Crystal & Symmetry & Theory & Remark & Result \\
\hline
KCrOsO6 & P312, #149 & GGA-PBEsol & not the ground state; doubtful & isotropic shear modulus μ (Hill approximation) 23.33 GPa; polycrystalline Young's modulus (Hill) 61.44 GPa; stiffness matrix element C11 166.3 GPa; stiffness matrix element C12 96.66 GPa; stiffness matrix element C13 21.29 GPa; stiffness matrix element C33 42.50 GPa \\
In6TeS2Se3 & P3m1 & PET-OMat-S+D3(BJ) (machine-learned potential) & - & isotropic shear modulus μ (Hill approximation) 14.90 GPa; polycrystalline Young's modulus (Hill) 37.98 GPa; stiffness matrix element C11 63.69 GPa; stiffness matrix element C12 22.12 GPa; stiffness matrix element C13 14.46 GPa; stiffness matrix element C33 36.01 GPa \\
Al2S3 (aluminum sulfide) & R-3c, #167 & PET-MAD-S 1.6 (machine-learned potential) & - & isotropic shear modulus μ (Hill approximation) 57.23 GPa; polycrystalline Young's modulus (Hill) 145.9 GPa; stiffness matrix element C11 192.0 GPa; stiffness matrix element C12 73.74 GPa; stiffness matrix element C13 61.87 GPa; stiffness matrix element C33 191.0 GPa \\
In4AsSb3 & I-42m & r²SCAN & - & isotropic shear modulus μ (Hill approximation) 23.47 GPa; polycrystalline Young's modulus (Hill) 60.21 GPa; stiffness matrix element C11 67.20 GPa; stiffness matrix element C12 35.60 GPa; stiffness matrix element C13 35.74 GPa; stiffness matrix element C33 66.89 GPa \\
BaSr2Au3O6 & C2/m, #12 & MACE-MPA-0 (machine-learned potential) & - & isotropic shear modulus μ (Hill approximation) 16.02 GPa; polycrystalline Young's modulus (Hill) 43.25 GPa; maximum phonon frequency at Γ (simulation cell) 603.1 cm-1; enthalpy of mixing ΔH_mix from the R-3m end members BaAuO2 and SrAuO2 1.457 meV per atom; Poisson's ratio ν_H in the Hill approximation 0.350; polycrystalline P-wave velocity 3.280 km s⁻¹ \\
Ge3Te4 & C2/m, #12 & PET-OMat-S (machine-learned potential) & - & isotropic shear modulus μ (Hill approximation) 13.26 GPa; polycrystalline Young's modulus (Hill) 35.44 GPa; Poisson's ratio ν_H in the Hill approximation 0.336; polycrystalline P-wave velocity 2.999 km s⁻¹; v_t (polycrystal) 1.490 km s⁻¹; θ_D from the mean sound velocity 162.2 K \\
CaCu3Si3GeO12 & R-3, #148 & HSE & - & isotropic shear modulus μ (Hill approximation) 174.7 GPa; polycrystalline Young's modulus (Hill) 430.3 GPa; highest spin magnetic moment among all atomic sites 0.757 Bohr magnetons; enthalpy of mixing ΔH_mix from the Im-3 end members CaCu3Ge4O12 and CaCu3Si4O12 6.372 meV per atom; Poisson's ratio ν_H in the Hill approximation 0.232; polycrystalline P-wave velocity 9.442 km s⁻¹ \\
ordered WGe0.2Si1.8 & I4mm, #107 & PET-MAD-S 1.6 (machine-learned potential) & - & isotropic shear modulus μ (Hill approximation) 173.2 GPa; polycrystalline Young's modulus (Hill) 403.2 GPa; stiffness matrix element C11 371.9 GPa; stiffness matrix element C12 114.5 GPa; stiffness matrix element C13 89.29 GPa; stiffness matrix element C33 476.2 GPa \\
Pt4Cu3AgBi8 & P-3m1, #164 & PET-MAD-S 1.6 (machine-learned potential) & - & isotropic shear modulus μ (Hill approximation) 26.85 GPa; polycrystalline Young's modulus (Hill) 72.39 GPa; stiffness matrix element C11 113.3 GPa; stiffness matrix element C12 64.03 GPa; stiffness matrix element C13 55.58 GPa; stiffness matrix element C33 140.6 GPa \\
CsAgBr3 & I4/mmm, #139 & PET-OMat-S (machine-learned potential) & - & isotropic shear modulus μ (Hill approximation) 4.48 GPa; polycrystalline Young's modulus (Hill) 11.80 GPa; maximum phonon frequency at Γ (simulation cell) 211.0 cm-1; Poisson's ratio ν_H in the Hill approximation 0.316; polycrystalline P-wave velocity 1.914 km s⁻¹; v_t (polycrystal) 0.992 km s⁻¹ \\
CsRb3Li4Si2O8 & P1 & SevenNet-0+D3(BJ) (machine-learned potential) & - & isotropic shear modulus μ (Hill approximation) 23.47 GPa; polycrystalline Young's modulus (Hill) 60.66 GPa; maximum phonon frequency at Γ (simulation cell) 939.1 cm-1; enthalpy of mixing ΔH_mix from the P-1 end members Rb2Li2SiO4 and Cs2Li2SiO4 -1.116 meV per atom; Poisson's ratio ν_H in the Hill approximation 0.292; polycrystalline P-wave velocity 4.589 km s⁻¹ \\
HgZn2S3 & Fdd2 & MACE-MPA-0+D3(BJ) (machine-learned potential) & - & isotropic shear modulus μ (Hill approximation) 23.55 GPa; polycrystalline Young's modulus (Hill) 63.65 GPa; Poisson's ratio ν_H in the Hill approximation 0.351; polycrystalline P-wave velocity 4.309 km s⁻¹; v_t (polycrystal) 2.063 km s⁻¹; θ_D from the mean sound velocity 248.9 K \\
Sc3RhAu2 & P4/mmm, #123 & GGA-PBEsol & - & isotropic shear modulus μ (Hill approximation) 36.44 GPa; polycrystalline Young's modulus (Hill) 99.79 GPa; stiffness matrix element C11 151.6 GPa; stiffness matrix element C12 119.2 GPa; stiffness matrix element C13 106.9 GPa; stiffness matrix element C33 176.8 GPa \\
Ag5AuCu10 & Immm & EAM (force field) & - & isotropic shear modulus μ (Hill approximation) 20.27 GPa; polycrystalline Young's modulus (Hill) 57.40 GPa; maximum phonon frequency at Γ (simulation cell) 218.3 cm-1; enthalpy of mixing ΔH_mix from the Cmmm end members Au3Cu5 and Ag3Cu5 1.287 meV per atom; Poisson's ratio ν_H in the Hill approximation 0.416; polycrystalline P-wave velocity 3.746 km s⁻¹ \\
Cu2Ag2TiTe4 & C2, #5 & PET-OMat-S (machine-learned potential) & - & isotropic shear modulus μ (Hill approximation) 16.79 GPa; polycrystalline Young's modulus (Hill) 44.45 GPa; maximum phonon frequency at Γ (simulation cell) 252.7 cm-1; enthalpy of mixing ΔH_mix from the I-42m end members Cu4TiTe4 and Ag4TiTe4 3.357 meV per atom; Poisson's ratio ν_H in the Hill approximation 0.324; polycrystalline P-wave velocity 3.231 km s⁻¹ \\
Zr10Ga2CdIn3 & Fmm2, #42 & PET-OMat-S (machine-learned potential) & - & isotropic shear modulus μ (Hill approximation) 36.76 GPa; polycrystalline Young's modulus (Hill) 98.05 GPa; maximum phonon frequency at Γ (simulation cell) 214.7 cm-1; enthalpy of mixing ΔH_mix from the I4/mcm end members Zr5GaCd2 and Zr5GaIn2 -0.545 meV per atom; Poisson's ratio ν_H in the Hill approximation 0.334; polycrystalline P-wave velocity 4.529 km s⁻¹ \\
Sc8Mg3ZnGa4 & Pm-3m & PET-OMat-S (machine-learned potential) & - & isotropic shear modulus μ (Hill approximation) 35.25 GPa; polycrystalline Young's modulus (Hill) 89.48 GPa; maximum phonon frequency at Γ (simulation cell) 311.1 cm-1; enthalpy of mixing ΔH_mix from the Fm-3m end members Sc2ZnGa and Sc2MgGa -1.373 meV per atom; Poisson's ratio ν_H in the Hill approximation 0.269 \\
Ti6CN3 & P21/m, #11 & PET-OMat-S (machine-learned potential) & - & isotropic shear modulus μ (Hill approximation) 111.9 GPa; polycrystalline Young's modulus (Hill) 282.9 GPa; Poisson's ratio ν_H in the Hill approximation 0.264; polycrystalline P-wave velocity 8.329 km s⁻¹; v_t (polycrystal) 4.715 km s⁻¹; θ_D from the mean sound velocity 696.5 K \\
Sc3AsS2 & P-3m1, #164 & PET-MAD-S 1.6 (machine-learned potential) & - & isotropic shear modulus μ (Hill approximation) 57.68 GPa; polycrystalline Young's modulus (Hill) 142.7 GPa; stiffness matrix element C11 162.3 GPa; stiffness matrix element C12 45.70 GPa; stiffness matrix element C13 62.95 GPa; stiffness matrix element C33 146.0 GPa \\
In2SnGeO7 & Cm, #8 & MACE-MPA-0 (machine-learned potential) & - & isotropic shear modulus μ (Hill approximation) 41.17 GPa; polycrystalline Young's modulus (Hill) 108.4 GPa; maximum phonon frequency at Γ (simulation cell) 844.0 cm-1; enthalpy of mixing ΔH_mix from the C2/m end members In2Ge2O7 and In2Sn2O7 -7.319 meV per atom; Poisson's ratio ν_H in the Hill approximation 0.316; polycrystalline P-wave velocity 5.221 km s⁻¹ \\
Co4CuGa5 & P4/mmm & PET-OMat-S (machine-learned potential) & - & isotropic shear modulus μ (Hill approximation) 53.35 GPa; polycrystalline Young's modulus (Hill) 143.0 GPa; stiffness matrix element C11 194.9 GPa; stiffness matrix element C12 121.8 GPa; stiffness matrix element C13 132.7 GPa; stiffness matrix element C33 176.3 GPa \\
Hf3Ni4Ge2Si2 & Immm & PET-OMat-S (machine-learned potential) & - & isotropic shear modulus μ (Hill approximation) 88.73 GPa; polycrystalline Young's modulus (Hill) 225.1 GPa; maximum phonon frequency at Γ (simulation cell) 395.7 cm-1; Poisson's ratio ν_H in the Hill approximation 0.269; polycrystalline P-wave velocity 5.261 km s⁻¹; v_t (polycrystal) 2.960 km s⁻¹ \\
In8Sn3 & C2/m, #12 & MACE-MPA-0 (machine-learned potential) & doubtful: it relaxed to a cell whose proportions differ from the given one's by over 8% & isotropic shear modulus μ (Hill approximation) 4.24 GPa; polycrystalline Young's modulus (Hill) 12.20 GPa; Poisson's ratio ν_H in the Hill approximation 0.440; polycrystalline P-wave velocity 2.366 km s⁻¹; v_t (polycrystal) 0.776 km s⁻¹; θ_D from the mean sound velocity 87.28 K \\
MnPdCo6 & P-6m2, #187 & PET-OMat-S (machine-learned potential) & - & isotropic shear modulus μ (Hill approximation) 69.50 GPa; polycrystalline Young's modulus (Hill) 179.3 GPa; stiffness matrix element C11 246.8 GPa; stiffness matrix element C12 116.3 GPa; stiffness matrix element C13 73.60 GPa; stiffness matrix element C33 261.9 GPa \\